Computed values

low-density a-InGaZnO4 model with ρ = 5.53 g·cm⁻³, Zn atom (bonded to 4 O; 3.32 Å from the defect) at an O vacancy holding one H (charge +1; as H on metal; the missing O was bonded to 1 Ga and 2 Zn; nearest metals Zn at 2.1 Å, Ga at 2.2 Å, Zn at 2.5 Å, Zn at 3.3 Å and Ga at 3.8 Å); HSE06 on r²SCAN geometries (remark: such values missed their lab check; a learned potential made the glass; includes a lasting rearrangement of the glass); C_Q(⁶⁷Zn) 29.2 MHz
a-InGaZnO (In:Ga:Zn = 1:1:2), Zn atom (bonded to 5 O at 1.92 to 2.33 Å), defect-free, melt-quenched sample 4; HSE06 on r²SCAN geometries (remark: such values missed their lab check; a learned potential made the glass; the sign means little, as η is near 1); C_Q(⁶⁷Zn) 26.6 MHz
amorphous Ga-Zn oxide (Ga:Zn = 1:5), Zn atom (bonded to 4 O; 3.90 Å from the defect) at an O vacancy holding one H (charge -1; as H on metal; the missing O was bonded to 4 Zn; nearest metals Zn at 1.7 Å, Zn at 2.1 Å, Zn at 2.2 Å, Zn at 2.7 Å and Ga at 3.1 Å); r2SCAN (remark: such values missed their lab check; a learned potential made the glass; it may ionize in a larger cell; metals trap two of the electrons, and in HSE06 such forms are almost never as stable as charge +1); C_Q(⁶⁷Zn) -14.9 MHz; electric-field-gradient (EFG) asymmetry η 0.68
a-InGaZnO (In:Ga:Zn = 2:1:3), Zn atom (bonded to 4 O; 3.83 Å from the defect) at interstitial H (charge -1; as H on metal; nearest metals Ga at 1.7 Å, Zn at 2.0 Å, Zn at 2.4 Å, Zn at 2.8 Å and Zn at 3.2 Å); HSE06 on r²SCAN geometries (remark: such values missed their lab check; a learned potential made the glass; usually not the lowest form at this charge); C_Q(⁶⁷Zn) 10.1 MHz
amorphous In-Ga-Zn oxide (In:Ga:Zn = 1:1:4), Zn atom (with a share of the trapped electrons; neighbours O at 1.98, 2.00 and 2.02 Å; nearest metal Zn at 2.52 Å; 1.86 Å from the defect) at an O vacancy (charge 0; the missing O was bonded to 4 Zn; nearest metals Zn at 1.5 Å, Zn at 1.8 Å, Zn at 1.9 Å, Zn at 3.2 Å and Zn at 3.3 Å); HSE06 on r²SCAN geometries (remark: such values missed their lab check; a learned potential made the glass); C_Q(⁶⁷Zn) -8.5 MHz; electric-field-gradient (EFG) asymmetry η 0.19
amorphous In-Zn oxide (In:Zn = 1:5), Zn atom (neighbours O at 1.91, 1.92 and 1.94 Å; nearest metal Zn at 2.99 Å; 2.37 Å from the defect) at an O vacancy (charge +2; the missing O was bonded to 4 Zn; nearest metals Zn at 2.0 Å, Zn at 2.4 Å, Zn at 2.4 Å, Zn at 2.5 Å and Zn at 3.2 Å); LAK on r²SCAN geometries (remark: such values missed their lab check; a learned potential made the glass; includes a lasting rearrangement of the glass); C_Q(⁶⁷Zn) 53.0 MHz; electric-field-gradient (EFG) asymmetry η 0.10
amorphous InZnO_x (In/Zn = 1/3), Zn atom (bonded to 5 O; 3.44 Å from the defect) at an O vacancy holding one H (charge +1; as H on metal; the missing O was bonded to 1 In and 3 Zn; nearest metals In at 1.9 Å, Zn at 2.0 Å, Zn at 2.0 Å, Zn at 2.3 Å and Zn at 3.4 Å); r2SCAN (remark: such values missed their lab check; a learned potential made the glass; includes a lasting rearrangement of the glass); C_Q(⁶⁷Zn) -14.3 MHz; electric-field-gradient (EFG) asymmetry η 0.64
a-InGaZnO (In:Ga:Zn = 5:1:6), Zn atom (bonded to 4 O at 1.91 to 2.10 Å), defect-free, melt-quenched sample 1; r²SCAN with semicore states (remark: such values missed their lab check; a learned potential made the glass); C_Q(⁶⁷Zn) 22.9 MHz
a-InGaZnO (In:Ga:Zn = 1:3:6), Zn atom (bonded to 4 O; 3.42 Å from the defect) at an O vacancy holding one H (charge -1; as H on metal; the missing O was bonded to 2 Ga and 2 Zn; nearest metals Ga at 1.3 Å, Zn at 1.8 Å, Zn at 2.0 Å, Zn at 3.1 Å and Ga at 3.6 Å); LAK on r²SCAN geometries (remark: such values missed their lab check; a learned potential made the glass; metals trap two of the electrons, and in HSE06 such forms are almost never as stable as charge +1; includes a lasting rearrangement of the glass); C_Q(⁶⁷Zn) 26.3 MHz
a-InGaZnO (In:Ga:Zn = 1:3:2), Zn atom (bonded to 5 O at 1.93 to 2.47 Å), defect-free, melt-quenched sample 3; r²SCAN with semicore states (remark: such values missed their lab check; a learned potential made the glass); C_Q(⁶⁷Zn) 22.6 MHz
a-InGaZnO (In:Ga:Zn = 4:2:3), Zn atom (bonded to 4 O; to 5 O without the defect; 2.40 Å from the defect) at an O vacancy (charge 0; the missing O was bonded to 3 In and 1 Zn; nearest metals In at 1.7 Å, In at 2.1 Å, Zn at 2.4 Å, In at 2.7 Å and Zn at 3.1 Å); HSE06 on r²SCAN geometries (remark: such values missed their lab check; a learned potential made the glass; it may ionize in a larger cell); C_Q(⁶⁷Zn) 37.4 MHz